Simulation summary

## interstitial O near the interface of amorphous Al2O3 on amorphous InGa3Zn2O8, 1.2 Å into the amorphous Al2O3 from interface 2, bonded to 1 Ga + 1 O + 1 Zn at charge +2, bonded to 2 Al + 1 Zn at charge -2
HISS results
remark: one site in one model; the glass itself may hold the carrier; its depth differs with its charge; the same calculation in HSE06 missed its lab check
E_t − E_v (+2/+1), a-InGa3Zn2O8: 0.88 eV

## an O vacancy near the interface of amorphous HfO2 on amorphous InGa3Zn2O8, 2.5 Å into the amorphous InGa3Zn2O8 from interface 1, at a site bonded to 2 Ga + 1 In
DFT-r2SCAN results
remark: one site in one model; one charge is only metastable; the glass itself may hold the carrier; includes a wider rearrangement of the stack; a lower structure may be missing; the same calculation in HSE06 missed its lab check
E_t − E_v (+2/0), a-InGa3Zn2O8: 1.86 eV